Calculated properties

We ran ωB97M-V/SMD//B3LYP-D4 with no outer waters on the equilibrium in water between reactants [NbOF<sub>3</sub>(OH)(H<sub>2</sub>O)]⁻ + HF and products [NbOF<sub>4</sub>(H<sub>2</sub>O)]⁻ + H<sub>2</sub>O (remark: not checked against measurements, and ωB97M-V/SMD's mean absolute error on binding constants is 8.1 log units) and found that its log10 of the equilibrium constant at 25 °C is 8.7 and its standard Gibbs energy of reaction at 25 °C is -49.8 kJ/mol.
When the aqueous equilibrium [Si(C6H4O2)(OH)3]⁻ + C6H6O2 ⇌ [Si(C6H4O2)2(OH)]⁻ + 2 H2O (ligand, in any protonation state: catecholate) is calculated with r2SCAN-D4/SMD//B3LYP-D4 with 12 explicit outer waters (remark: not checked against measurements, and ωB97M-V/SMD's mean absolute error on binding constants is 1.8 log units), the log10 of the equilibrium constant at 25 °C is 2.3.
When the binding of H<sub>2</sub>PO<sub>2</sub>⁻ to [TaO(OH)<sub>3</sub>(H<sub>2</sub>O)<sub>2</sub>] in water with uptake of one H⁺ to form [Ta(H<sub>2</sub>PO<sub>2</sub>)(OH)<sub>4</sub>(H<sub>2</sub>O)] and H<sub>2</sub>O (ligand, in any protonation state: hypophosphite) is calculated with ωB97M-V/SMD//B3LYP-D4 with 12 explicit outer waters (remark: not checked against measurements, and ωB97M-V/SMD's mean absolute error on binding constants is 1.8 log units), the log10 of the equilibrium constant at 25 °C is 6.6 and the standard Gibbs energy of reaction at 25 °C is -37.7 kJ/mol.
When the exchange equilibrium [Sn(HO<sub>2</sub>)(OH)<sub>5</sub>]^2- + H<sub>2</sub>O<sub>2</sub> <=> [Sn(HO<sub>2</sub>)<sub>2</sub>(OH)<sub>4</sub>]^2- + H<sub>2</sub>O in aqueous medium (ligand, in any protonation state: peroxide) is calculated with ωB97M-V/SMD//B3LYP-D4 with no outer waters (remark: not checked against measurements, and ωB97M-V/SMD's mean absolute error on binding constants is 8.1 log units), the log10 of the equilibrium constant at 25 °C is 1.8 and the standard Gibbs energy of reaction at 25 °C is -10.2 kJ/mol.
We ran r2SCAN-D4/SMD//B3LYP-D4 with 12 explicit outer waters on the aqueous equilibrium [Sb(OH)3] + HSO4⁻ + H2O + H⁺ ⇌ [Sb(SO4)(OH)(H2O)3] (ligand, in any protonation state: sulfate) (remark: not checked against measurements, and ωB97M-V/SMD's mean absolute error on binding constants is 1.8 log units) and found that its log10 of the equilibrium constant at 25 °C is -1.6.
We ran r2SCAN-D4/SMD//B3LYP-D4 with 12 explicit outer waters on ligand substitution in aqueous medium ([Ti(OH)<sub>4</sub>(H<sub>2</sub>O)<sub>2</sub>] + HNO<sub>2</sub> ⇄ [Ti(NO<sub>2</sub>)(OH)<sub>3</sub>(H<sub>2</sub>O)] + 2 H<sub>2</sub>O) (ligand, in any protonation state: nitrite) (remark: not checked against measurements, and ωB97M-V/SMD's mean absolute error on binding constants is 1.8 log units) and found that its log10 of the equilibrium constant at 25 °C is 5.5.
We ran ωB97M-V/SMD//B3LYP-D4 with 12 explicit outer waters on the aqueous equilibrium [Sn(OH)4(H2O)2] + C2H8O7P2 ⇌ [Sn(C2H6O7P2)(OH)2(H2O)2] + 2 H2O (ligand, in any protonation state: 1-hydroxyethane-1,1-diphosphonate) (remark: not checked against measurements, and ωB97M-V/SMD's mean absolute error on binding constants is 1.8 log units) and found that its log10 of the equilibrium constant at 25 °C is 5.9 and its standard Gibbs energy of reaction at 25 °C is -33.8 kJ/mol.
When the exchange equilibrium [SiO<sub>2</sub>(OH)<sub>2</sub>]^2- + C<sub>6</sub>H<sub>8</sub>O<sub>7</sub> <=> [Si(C<sub>6</sub>H<sub>5</sub>O<sub>7</sub>)(OH)<sub>3</sub>]^2- + H<sub>2</sub>O in aqueous medium (ligand, in any protonation state: citrate) is calculated with ωB97M-V/SMD//B3LYP-D4 with 12 explicit outer waters (remark: not checked against measurements, and ωB97M-V/SMD's mean absolute error on binding constants is 1.8 log units), the log10 of the equilibrium constant at 25 °C is 13.9 and the standard Gibbs energy of reaction at 25 °C is -79.6 kJ/mol.
We ran r2SCAN-D4/SMD//B3LYP-D4 with no outer waters on [WO<sub>4</sub>]²⁻(aq) + HF(aq) ⇌ [WO<sub>3</sub>F(OH)]²⁻(aq) (remark: not checked against measurements, and ωB97M-V/SMD's mean absolute error on binding constants is 8.1 log units) and found that its log10 of the equilibrium constant at 25 °C is 5.5.
When the aqueous-phase ligand exchange between [Mo(OH)<sub>4</sub>(H<sub>2</sub>O)<sub>2</sub>] and HF yielding [MoF(OH)<sub>3</sub>(H<sub>2</sub>O)<sub>2</sub>] + H<sub>2</sub>O is calculated with ωB97M-V/C-PCM//B3LYP-D4 with no outer waters (remark: not checked against measurements, and ωB97M-V/SMD's mean absolute error on binding constants is 8.1 log units), the log10 of the equilibrium constant at 25 °C is 8.5.
We ran ωB97M-V/C-PCM//B3LYP-D4 with no outer waters on the reaction [ReO<sub>2</sub>F<sub>3</sub>(HF)] + HF ⇌ [ReOF<sub>5</sub>(H<sub>2</sub>O)] in aqueous solution (remark: not checked against measurements, and ωB97M-V/SMD's mean absolute error on binding constants is 8.1 log units) and found that its log10 of the equilibrium constant at 25 °C is -14.8.
We ran r2SCAN-D4/SMD//B3LYP-D4 with 12 explicit outer waters on the aqueous equilibrium [Si(OH)4] + C6H6O ⇌ [Si(C6H5O)(OH)3] + H2O (ligand, in any protonation state: phenolate) (remark: not checked against measurements, and ωB97M-V/SMD's mean absolute error on binding constants is 1.8 log units) and found that its log10 of the equilibrium constant at 25 °C is -2.7.
We ran ωB97M-V/SMD//B3LYP-D4 with 12 explicit outer waters plus a DLPNO-CCSD(T) correction found without them on the aqueous equilibrium [Ge(OH)4] + H4SiO4 ⇌ [Ge(H3SiO4)(OH)3] + H2O (ligand, in any protonation state: silicate) (remark: not checked against measurements, and ωB97M-V/SMD's mean absolute error on binding constants is 1.8 log units) and found that its log10 of the equilibrium constant at 25 °C is 1.7.
When the aqueous equilibrium [TiCl3(OH)(H2O)2] + Cl⁻ + H⁺ ⇌ [TiCl4(H2O)2] + H2O is calculated with ωB97M-V/SMD//B3LYP-D4 with no outer waters and a literature proton hydration energy (remark: not checked against measurements, and ωB97M-V/SMD's mean absolute error on binding constants is 8.1 log units), the log10 of the equilibrium constant at 25 °C is -1.6 and the standard Gibbs energy of reaction at 25 °C is 9.3 kJ/mol.
We ran PBE0-D3(BJ)/SMD//B3LYP-D4 with 12 explicit outer waters on [SnCl(OH)<sub>5</sub>]2- + Cl- + H+ = [SnCl<sub>2</sub>(OH)<sub>4</sub>]2- + H<sub>2</sub>O (aqueous) (remark: not checked against measurements, and ωB97M-V/SMD's mean absolute error on binding constants is 1.8 log units) and found that its log10 of the equilibrium constant at 25 °C is 2.8.
When ligand substitution in aqueous medium ([Ti(OH)<sub>4</sub>(H<sub>2</sub>O)<sub>2</sub>] + C<sub>2</sub>H<sub>6</sub>O<sub>2</sub> ⇄ [Ti(C<sub>2</sub>H<sub>5</sub>O<sub>2</sub>)(OH)<sub>3</sub>] + 3 H<sub>2</sub>O) (ligand, in any protonation state: ethylene glycol) is calculated with PBE0-D3(BJ)/SMD//B3LYP-D4 with 12 explicit outer waters (remark: not checked against measurements, and ωB97M-V/SMD's mean absolute error on binding constants is 1.8 log units), the log10 of the equilibrium constant at 25 °C is 5.1.
When [TiO(H<sub>2</sub>O)<sub>5</sub>]²⁺ + C<sub>3</sub>H<sub>4</sub>O<sub>4</sub> ⇌ [TiO(C<sub>3</sub>H<sub>4</sub>O<sub>4</sub>)(H<sub>2</sub>O)<sub>4</sub>]²⁺ + H<sub>2</sub>O in water (ligand, in any protonation state: malonate) is calculated with r2SCAN-D4/SMD//B3LYP-D4 with no outer waters (remark: not checked against measurements, and ωB97M-V/SMD's mean absolute error on binding constants is 8.1 log units), the log10 of the equilibrium constant at 25 °C is -1.8.
When the aqueous equilibrium [GeF(OH)3(H2O)] + HF ⇌ [GeF2(OH)2(H2O)2] is calculated with DLPNO-CCSD(T)/CBS//B3LYP-D4 plus ωB97M-V/SMD solvation with no outer waters (remark: not checked against measurements, and ωB97M-V/SMD's mean absolute error on binding constants is 8.1 log units), the log10 of the equilibrium constant at 25 °C is -2.3.
When the exchange equilibrium [Hf(OH)<sub>6</sub>]^2- + H<sub>3</sub>PO<sub>4</sub> <=> [Hf(HPO<sub>4</sub>)(OH)<sub>4</sub>(H<sub>2</sub>O)]^2- + H<sub>2</sub>O in aqueous medium (ligand, in any protonation state: phosphate) is calculated with ωB97M-V/C-PCM//B3LYP-D4 with no outer waters (remark: not checked against measurements, and ωB97M-V/SMD's mean absolute error on binding constants is 8.1 log units), the log10 of the equilibrium constant at 25 °C is 24.0.
When the aqueous ligand substitution [NbO(OH)3(H2O)2] + H⁺ + Cl⁻ → [NbOCl(OH)2(H2O)2] + H2O is calculated with ωB97M-V/SMD//B3LYP-D4 with no outer waters and a literature proton hydration energy (remark: not checked against measurements, and ωB97M-V/SMD's mean absolute error on binding constants is 8.1 log units), the log10 of the equilibrium constant at 25 °C is 6.7 and the standard Gibbs energy of reaction at 25 °C is -38.3 kJ/mol.
When ligand substitution in aqueous medium ([Ge(C<sub>2</sub>H<sub>4</sub>NO<sub>2</sub>)(OH)<sub>3</sub>(H<sub>2</sub>O)] + C<sub>2</sub>H<sub>5</sub>NO<sub>2</sub> ⇄ [Ge(C<sub>2</sub>H<sub>4</sub>NO<sub>2</sub>)<sub>2</sub>(OH)<sub>2</sub>] + 2 H<sub>2</sub>O) (ligand, in any protonation state: glycinate) is calculated with ωB97M-V/SMD//B3LYP-D4 with 12 explicit outer waters plus a DLPNO-CCSD(T) correction found without them (remark: not checked against measurements, and ωB97M-V/SMD's mean absolute error on binding constants is 1.8 log units), the log10 of the equilibrium constant at 25 °C is 3.6.
When ligand substitution in aqueous medium ([Sn(OH)<sub>4</sub>(H<sub>2</sub>O)<sub>2</sub>] + C<sub>2</sub>H<sub>5</sub>NO<sub>2</sub> ⇄ [Sn(C<sub>2</sub>H<sub>4</sub>NO<sub>2</sub>)(OH)<sub>3</sub>(H<sub>2</sub>O)] + 2 H<sub>2</sub>O) (ligand, in any protonation state: glycinate) is calculated with r2SCAN-D4/SMD//B3LYP-D4 with 12 explicit outer waters (remark: not checked against measurements, and ωB97M-V/SMD's mean absolute error on binding constants is 1.8 log units), the log10 of the equilibrium constant at 25 °C is 2.5.
We ran ωB97M-V/SMD//B3LYP-D4 with 12 explicit outer waters plus a DLPNO-CCSD(T) correction found without them on the aqueous equilibrium [Si(OH)4] + C2H6O2 ⇌ [Si(C2H5O2)(OH)3] + H2O (ligand, in any protonation state: ethylene glycol) (remark: not checked against measurements, and ωB97M-V/SMD's mean absolute error on binding constants is 1.8 log units) and found that its log10 of the equilibrium constant at 25 °C is -1.6.
When the equilibrium in water between reactants [VOF<sub>3</sub>(OH)(H<sub>2</sub>O)]⁻ + HF and products [VOF<sub>4</sub>(H<sub>2</sub>O)]⁻ + H<sub>2</sub>O is calculated with DLPNO-CCSD(T)/CBS//B3LYP-D4 plus ωB97M-V/SMD solvation with no outer waters (remark: not checked against measurements, and ωB97M-V/SMD's mean absolute error on binding constants is 8.1 log units), the log10 of the equilibrium constant at 25 °C is 6.3.
We ran ωB97M-V/SMD//B3LYP-D4 with 12 explicit outer waters plus a DLPNO-CCSD(T) correction found without them on the equilibrium in water between reactants [Sb(OH)<sub>6</sub>]⁻ + H<sub>2</sub>O<sub>2</sub> and products [Sb(HO<sub>2</sub>)(OH)<sub>5</sub>]⁻ + H<sub>2</sub>O (ligand, in any protonation state: peroxide) (remark: not checked against measurements, and ωB97M-V/SMD's mean absolute error on binding constants is 1.8 log units) and found that its log10 of the equilibrium constant at 25 °C is 1.9.
We ran PBE0-D3(BJ)/SMD//B3LYP-D4 with no outer waters on the aqueous-phase ligand exchange between [Ru(OH)<sub>4</sub>(H<sub>2</sub>O)<sub>2</sub>] and HF yielding [RuF(OH)<sub>3</sub>(H<sub>2</sub>O)<sub>2</sub>] + H<sub>2</sub>O (remark: not checked against measurements, and ωB97M-V/SMD's mean absolute error on binding constants is 8.1 log units) and found that its log10 of the equilibrium constant at 25 °C is 7.4.
When the aqueous equilibrium [WO2Cl(OH)3]²⁻ + Cl⁻ + H⁺ ⇌ [WO2Cl2(OH)2]²⁻ + H2O is calculated with DLPNO-CCSD(T)/CBS//B3LYP-D4 plus ωB97M-V/SMD solvation with no outer waters and a literature proton hydration energy (remark: not checked against measurements, and ωB97M-V/SMD's mean absolute error on binding constants is 8.1 log units), the log10 of the equilibrium constant at 25 °C is 12.8.
We ran r2SCAN-D4/SMD//B3LYP-D4 with no outer waters on the aqueous-phase ligand exchange between [TaF(OH)<sub>4</sub>(H<sub>2</sub>O)] and HF yielding [TaF<sub>2</sub>(OH)<sub>3</sub>(H<sub>2</sub>O)] + H<sub>2</sub>O (remark: not checked against measurements, and ωB97M-V/SMD's mean absolute error on binding constants is 8.1 log units) and found that its log10 of the equilibrium constant at 25 °C is 9.0.
We ran ωB97M-V/C-PCM//B3LYP-D4 with no outer waters on the exchange equilibrium [WOF<sub>5</sub>(OH)]^2- + HF <=> [WOF<sub>6</sub>]^2- + H<sub>2</sub>O in aqueous medium (remark: not checked against measurements, and ωB97M-V/SMD's mean absolute error on binding constants is 8.1 log units) and found that its log10 of the equilibrium constant at 25 °C is 7.9.
We ran ωB97M-V/SMD//B3LYP-D4 with no outer waters on the aqueous equilibrium [SiO(OH)3]⁻ + C2H4O2 ⇌ [Si(C2H3O2)(OH)4]⁻ (ligand, in any protonation state: acetate) (remark: not checked against measurements, and ωB97M-V/SMD's mean absolute error on binding constants is 8.1 log units) and found that its log10 of the equilibrium constant at 25 °C is 1.0 and its standard Gibbs energy of reaction at 25 °C is -5.4 kJ/mol.
When the aqueous equilibrium [WO3(OH)]⁻ + C2H2O4 ⇌ [WO2(C2O4)(OH)(H2O)]⁻ (ligand, in any protonation state: oxalate) is calculated with ωB97M-V/SMD//B3LYP-D4 with 12 explicit outer waters (remark: not checked against measurements, and ωB97M-V/SMD's mean absolute error on binding constants is 1.8 log units; a structure keeps a stray imaginary mode), the log10 of the equilibrium constant at 25 °C is 11.6 and the standard Gibbs energy of reaction at 25 °C is -66.1 kJ/mol.
When the equilibrium in water between reactants [SbF<sub>4</sub>(OH)<sub>2</sub>]⁻ + HF and products [SbF<sub>5</sub>(OH)]⁻ + H<sub>2</sub>O is calculated with ωB97M-V/SMD//B3LYP-D4 with no outer waters (remark: not checked against measurements, and ωB97M-V/SMD's mean absolute error on binding constants is 8.1 log units), the log10 of the equilibrium constant at 25 °C is 4.6 and the standard Gibbs energy of reaction at 25 °C is -26.3 kJ/mol.